{"formula": "TaInPI", "case": "atomically thin sheet", "xc": "DFT (PBE)", "theoretical band gap [eV]": 0.00}